DFT (r2SCAN) run on β-Ga2O3 (space group C2/m), C on O's site next to a vacancy of O, charge -2, on the O site with 3 Ga at 1.84 to 1.94 Å and the O site with 4 Ga at 1.87 to 2.07 Å finished: Bader charge on a single Ga atom at 2.9 Å from the defect centre = 1.29 e, Bader charge on a single O atom at 3.0 Å from the defect centre = -1.30 e, Bader charge on a single O atom at 3.2 Å from the defect centre = -1.33 e, Bader charge on a single Ga atom at 3.2 Å from the defect centre = 1.77 e, average partial charge from Bader analysis of 2 oxygen atoms 3.8 Å away from the defect center = -1.29 e, Bader charge on a single O atom at 3.9 Å from the defect centre = -1.32 e
rev-vdW-DF2 run on one Ga atom on free-standing monolayer 1H-TaS2 with one S vacancy in the upper face, where it lands from below finished: net atomic charge of Ga from Bader analysis = 0.64 e, Hirshfeld spin moment of Ga = 0.00 μB, net spin moment = 0 μB, r_min(Ga–S) = 2.67 angstrom, r_min(Ga–Ta) = 3.37 angstrom
DFT (r2SCAN) run on zinc-blende GaAs, H interstitial defect, charge -1, atom: Ga with 1 H at 1.66 Å and 4 As at 2.44 to 2.91 Å, 1.7 Å from the defect finished: ground-state Bader charge of Ga = 0.76 e, defect-induced change in the Bader charge on gallium = 0.09 e
rev-vdW-DF2 run on single Ga atom on freestanding 1H-NbS₂ monolayer with one S vacancy in the top S layer, where it lands from above finished: net atomic charge of Ga from Bader analysis = 0.59 e, Hirshfeld spin moment of Ga = 0.00 μB, net spin moment = 0 μB, r_min(Ga–S) = 2.66 angstrom
DFT (r2SCAN) run on alpha-GaN, pair made of an As-on-N substitution and interstitial Ga, charge +1 finished: Bader charge on a single Ga atom at 1.2 Å from the defect centre = 1.01 e, average partial charge from Bader analysis of 2 gallium atoms 2.2 Å away from the defect center = 1.44 e, average partial charge from Bader analysis of 2 nitrogen atoms 2.4 Å away from the defect center = -1.60 e, Bader charge on a single Ga atom at 2.7 Å from the defect centre = 1.44 e, Bader charge on a single Ga atom at 2.8 Å from the defect centre = 0.95 e, Bader charge on a single N atom at 3.2 Å from the defect centre = -1.60 e
DFT (r2SCAN) run on interstitial Ga in amorphous BN with sp²-hybridized bonding, charge +1, mean over cells (remark: the glass is a bond-switching model) finished: Bader charge of Ga at the transition state of migration = 0.80 e, total magnetisation at the diffusion saddle point = 0 μB, distance from Ga to its nearest atom at the transition state of migration = 2.22 angstrom, distortion energy of the amorphous matrix at the saddle point for migration = -0.39 eV
r²SCAN+rVV10 run on one Ga atom on free-standing monolayer 1T-TiS2 with two S vacancies, one in each face and as close as they can be, where it lands finished: net atomic charge of Ga from Bader analysis = 0.70 e, r_min(Ga–S) = 2.60 angstrom
DFT (r2SCAN) run on CuAu-I ordered InGaAs₂ (space group P4̄m2), Hf-on-Ga substitution, In and Ga in alternate (001) planes (the real alloy is mostly random), charge +1, atom: Ga with 4 As at 2.46 to 2.50 Å, 4.2 Å from the defect finished: ground-state Bader charge of Ga = 0.69 e, defect-induced change in the Bader charge on gallium = 0.01 e
r²SCAN on r²SCAN+rVV10 geometries run on amorphous InGaZnO₄ bearing 6.9 OH groups per square nanometer, surface Ga atom (bonded to 4 O, and to N of the adsorbate; 0.8 Å below the adsorbate-free surface's top heavy atom) beside intact adsorbed Hf(NMe2)4, coverage 0.86 per nm² (remark: one small patch, and a learned potential made the glass; the surface is metastable, as it has a lower form) finished: Bader charge on Ga in the ground state = 1.89 e, Ga Bader charge (core-hole state, incl. hole charge) = 2.26 e
DFT (r2SCAN) run on AlAs (space group F-43m), Ga on Al's site at the intrinsic stacking fault on (111), charge 0 finished: QTAIM charge of Ga in the site adjacent to the fault plane = 0.80 e, nearest-neighbour distance of Ga at the site closest to the fault plane = 2.464 angstrom, gallium Bader net charge away from the fault (bulk-like site) = 0.79 e, Ga nearest-neighbour distance far from the fault plane = 2.461 angstrom, defect relaxation volume away from the fault, in the bulk-like region = -0.2 Å³
r²SCAN+rVV10 run on Ga adatom on freestanding h-BN (monolayer) with a Stone-Wales bond-rotation defect, where it lands from below (remark: the atom heals the defect) finished: net atomic charge of Ga from Bader analysis = 0.34 e, Hirshfeld spin moment of Ga = 0.41 μB, net spin moment = 1 μB, r_min(Ga–N) = 2.48 angstrom, r_min(Ga–B) = 2.54 angstrom
r²SCAN on r²SCAN+rVV10 geometries run on bare Ru(0001), Ga atom (in ClGa; bonded to Cl, and to 3 Ru of the surface) of reacted GaCl3 (split into ClGa (on Ru) and 2 × Cl (on Ru)), coverage 0.99 per nm² (remark: other products may be lower) finished: Bader charge on Ga in the ground state = 0.71 e, Ga Bader charge (core-hole state, incl. hole charge) = 0.61 e, Bader electron gain ΔN of the adsorbate in response to core ionization (overestimates the transferred charge) = 1.07